DFT results

Compound; Symmetry; Theory; Remark; Result
Zr4AlN2; Cmcm; phonons alone in r2SCAN, at 300 K; -; electronic mean free path ℓ at T = 300 K calculated with r²SCAN 5.1 nm
triclinic SrCl₄; P1̄, triclinic; DFT (r2SCAN); -; bulk modulus K 12 GPa
triclinic ZnCo₃Fe₈O₁₆; P1, triclinic; r2SCAN+U; -; "highest magnetic moment on any atom 3.96 μ_B; saturation magnetic polarisation Js 0.74 T; energetic preference for ferromagnetism over the lowest-lying alternative ordering -174 meV per magnetic atom"
monoclinic Zr₄GeSb₇; Pm, monoclinic; r2SCAN, for the best-conducting or the mean polarisation; above a zero of ε1 at 0.48 eV that is too damped to count; lowest plasmon resonance energy (max-conductivity or avg. polarization) 16.73 eV